* ordered AlSiAs0.5P0.5 (Cm): rev-vdW-DF2 hole conductivity effective mass (directional harmonic mean) 0.269 m0